First-principles data

Task: estimate the r2SCAN+rVV10 result for CaHI in P4/nmm, No. 129.
Answer: shear modulus 17 GPa and Young's modulus 42 GPa

Q: What does r2SCAN+rVV10 give for I41/amd Sn(100) on Pm-3m Pd3Sn(110), fit 4?
A: The work of separation is 2.71 J/m², the shortest distance across is 2.63 Å and the contact potential is -0.169 eV.

Task: estimate the HSE06 with spin-orbit coupling where it matters, at 300 K result for BaZnO2 in P3121, No. 152.
Answer: density-of-states mass of the holes in HSE06 4.88 mₑ

Task: estimate the r2SCAN+rVV10 result for the HfSiO4(101) (zircon structure)/Tl(0001) interface (remark: this method failed a lab check: a work of adhesion's change between two substrates).
Answer: work of separation 0.730 J/m², work of adhesion (at most twice the metal's surface energy) 0.730 J/m² and contact angle 56.2 degrees

Task: estimate the r2SCAN+rVV10 result for P6/mmm TaB2(10-11) on P63/mmc Ti2AlN(0001).
Answer: work of separation 5.02 J/m², shortest distance across 2.26 Å and contact potential -0.375 eV

Task: estimate the r²SCAN result for a NbSr electrode on a-ZrO2 (remark: a learned potential made the glass).
Answer: work function of the parted electrode 2.79 eV and unrelaxed work of separation 3.14 J/m²

Task: estimate the r2SCAN+rVV10 result for AlOCl on PtO2.
Answer: binding energy 13.2 meV/Å², spacing 2.95 Å and interface dipole -0.0692 eV

Task: estimate the r2SCAN+rVV10 result for the trigonal Ta2C(0001)/orthorhombic CuTe(001) interface.
Answer: work of separation 2.21 J/m², shortest distance across 2.74 Å and contact potential 0.353 eV